Simulation summary

Mg8IrCu2 (space group C2/m)
functional: r2SCAN
E$_{f}$: -0.1 eV per atom

Ca$_{4}$P$_{2}$Te (space group No. 227)
functional: r2SCAN+rVV10
calculated minimum direct band gap with spin-orbit coupling: 1.84 eV